{"compound": "trigonal TiRu3Be8", "space_group": "No. 156", "method": "DFT-r2SCAN", "average Bader volume of Ti [Å^3]": 9.1, "average Bader volume of Ru [Å^3]": 22.0, "average Bader volume of Be [Å^3]": 3.0}
{"compound": "tetragonal ScNbPd14", "space_group": "No. 123", "method": "DFT-r2SCAN", "average Bader volume of Sc [Å^3]": 9.5, "average Bader volume of Nb [Å^3]": 12.5, "average Bader volume of Pd [Å^3]": 15.8}
{"compound": "triclinic NH4InCl3", "space_group": "No. 1", "method": "r2SCAN+rVV10", "average Bader volume of N [Å^3]": 15.7, "average Bader volume of H [Å^3]": 3.0, "average Bader volume of In [Å^3]": 22.8, "average Bader volume of Cl [Å^3]": 32.1}
{"compound": "triclinic AuAlTe2", "space_group": "No. 1", "method": "r2SCAN+rVV10", "average Bader volume of Au [Å^3]": 29.0, "average Bader volume of Al [Å^3]": 7.8, "average Bader volume of Te [Å^3]": 42.7}
{"compound": "Rb2LaPaTe4", "space_group": "P2/m", "method": "r2SCAN+rVV10", "average Bader volume of Rb [Å^3]": 29.8, "average Bader volume of La [Å^3]": 24.0, "average Bader volume of Pa [Å^3]": 25.2, "average Bader volume of Te [Å^3]": 51.0}
{"compound": "orthorhombic Rb2B2S5", "space_group": "No. 62", "method": "r2SCAN+rVV10", "average Bader volume of Rb [Å^3]": 28.7, "average Bader volume of B [Å^3]": 4.7, "average Bader volume of S [Å^3]": 34.6}
{"compound": "tetragonal LaIr2GeAs", "space_group": "No. 129", "method": "DFT-r2SCAN", "average Bader volume of La [Å^3]": 20.2, "average Bader volume of Ir [Å^3]": 21.4, "average Bader volume of Ge [Å^3]": 15.1, "average Bader volume of As [Å^3]": 15.7}
{"compound": "tetragonal HfPd2Si2", "space_group": "No. 139", "method": "DFT-r2SCAN", "average Bader volume of Hf [Å^3]": 14.7, "average Bader volume of Pd [Å^3]": 17.2, "average Bader volume of Si [Å^3]": 14.4}